Simulation summary

With TASK, we obtain for F replacing N near the interface of Si3N4 on the polar GaN surfaces (depth 3.2 Å in the GaN, Ga-polar (0001) face against Si3N4, interface 1) (remark: one site in one model; shallow levels aren't counted) an energetically favoured charge state with EF at the top of the GaN valence band of 2 e and a favored charge state under n-type-limit conditions, EF = EC of GaN of 0.00 e.
With r²SCAN, we obtain for Ga on Si's site near the interface of SiO2 on the polar faces of GaN (5.7 Å into the amorphous SiO2 from interface 2, the N face, (000-1), of GaN against SiO2, at a site bonded to 4 O) (remark: one site in one model; shallow levels aren't counted) an energetically favoured charge state with EF at the top of the GaN valence band of 0.00 e and a favored charge state under n-type-limit conditions, EF = EC of GaN of -1 e.